Computed values

| Compound | System | Functional | Remark | S–T gap E$_{singlet}$ − E$_{triplet}$ (without ZPVE) [eV] |
|---|---|---|---|---|
| gaseous MoClBr3 | name: tribromochloromolybdenum | PBE0-D3(BJ)//ωB97X-D3(BJ) | the singlet is spin-contaminated, so the true gap is probably about twice this | 0.35 |
| gaseous Rh(MeCp) | name: (methylcyclopentadienyl)rhodium | r2SCAN-D4//ωB97X-D3(BJ) | the singlet is spin-contaminated, so the true gap is probably about twice this | 0.23 |
| gaseous GeEt⁻ | triplet, anion of: ethylgermanium | PBE0-D3(BJ)//ωB97X-D3(BJ) | the singlet is spin-contaminated, so the true gap is probably about twice this | 0.23 |
| gaseous PtOF⁻ | triplet, anion of: fluorooxoplatinum | PBE0-D3(BJ)//ωB97X-D3(BJ) | the singlet is spin-contaminated, so the true gap is probably about twice this | 0.32 |
| gaseous NiCl⁺ | triplet, cation of: nickel monochloride | PBE0-D3(BJ)//ωB97X-D3(BJ) | the singlet is spin-contaminated, so the true gap is probably about twice this | 0.51 |
| gaseous ZrCl(OMe) | name: chloro(methoxo)zirconium | ωB97M-V//ωB97X-D3(BJ) | the singlet is spin-contaminated, so the true gap may differ much; a ground state's spin is unsure | 0.02 |
| gaseous MoCl3(OMe) | name: trichloro(methoxo)molybdenum | ωB97M-V//ωB97X-D3(BJ) | the singlet is spin-contaminated, so the true gap is probably about twice this | 0.33 |
| gaseous MoHCl4⁻ | triplet, anion of: tetrachlorohydridomolybdenum | B2GP-PLYP-D3(BJ)//ωB97X-D3(BJ) | the singlet is spin-contaminated, so the true gap is probably about twice this | 0.37 |
| gaseous V(SH)4⁻ | triplet, anion of: tetrakis(sulfanyl)vanadium | ωB97M-V//ωB97X-D3(BJ) | the singlet is spin-contaminated, so the true gap is probably about twice this | 0.52 |
| gaseous Nb(NtBu)Cl2⁻ | triplet, anion of: (tert-butylimido)dichloroniobium | B2GP-PLYP-D3(BJ)//ωB97X-D3(BJ) | the singlet is spin-contaminated, so the true gap may differ much; a ground state's spin is unsure | 0.08 |
| gaseous Ru(CNMe) | name: (methyl isocyanide)ruthenium | PBE0-D3(BJ)//ωB97X-D3(BJ) | the singlet is spin-contaminated, so the true gap is probably about twice this | 0.34 |
| gaseous Ru(CO)(N2) | name: carbonyl(dinitrogen)ruthenium | ωB97M-V//ωB97X-D3(BJ) | the singlet is spin-contaminated, so the true gap is probably about twice this | 0.30 |
| gaseous Nb(NMe2)2⁺ | triplet, cation of: bis(dimethylamido)niobium | ωB97M-V//ωB97X-D3(BJ) | the singlet is spin-contaminated, so the true gap is probably about twice this | 0.23 |
| gaseous MoFCl3 | name: trichlorofluoromolybdenum | B2GP-PLYP-D3(BJ)//ωB97X-D3(BJ) | the singlet is spin-contaminated, so the true gap is probably about twice this | 0.37 |
| gaseous Ti(NEtMe)⁻ | triplet, anion of: (ethylmethylamido)titanium | ωB97M-V//ωB97X-D3(BJ) | the singlet is spin-contaminated, so the true gap is probably about twice this | 0.42 |
| gaseous MoBr(CO)2⁺ | triplet, cation of: bromodicarbonylmolybdenum | B2GP-PLYP-D3(BJ)//ωB97X-D3(BJ) | the singlet is spin-contaminated, so the true gap is probably about twice this; a ground state's spin is unsure | 0.25 |